Computed values

[AM05] SnCu3 (P6_3/mmc): DOS near E_F (about ±0.4 eV) = 0.256 states/eV per atom
[WC] ZnCu6O8 (I4/mmm), O-site F, 1-in-16 replacement: DOS near E_F (about ±0.4 eV) = 0.473 states/eV per atom
[PBEsol] Lu2Sc2CS3 (Cmmm): DOS near E_F (about ±0.4 eV) = 0.293 states/eV per atom, energy of mixing ΔE_mix (reference states: Sc4CS3 and Lu4CS3, both in space group Cmmm) = 25.25 meV atom⁻¹
[HSE03] Ru3WTa4 (I4/mmm): DOS near E_F (about ±0.4 eV) = 0.663 states/eV per atom
[BLYP] HfSc2N3 (P-3m1): DOS near E_F (about ±0.4 eV) = 0.184 states/eV per atom
[r²SCAN+D3(BJ)] Sn3TaSSe7 (Pm), Se-site Bi (site 7 of 7), doped with 14.3% bismuth (remark: doubtful: the average over energy may be far from the value at the Fermi level itself, and can even change the other way): DOS near E_F (about ±0.4 eV) = 0.223 states/eV per atom
[HSE06] Ru4CoAu4 (I4/mmm): DOS near E_F (about ±0.4 eV) = 0.499 states/eV per atom, spin polarization near E_F = 5.21 %, highest spin moment of any atom = 2.538 μ_B
[rev-vdW-DF2] Sn2Zr6O (P4/mnc): DOS near E_F (about ±0.4 eV) = 0.701 states/eV per atom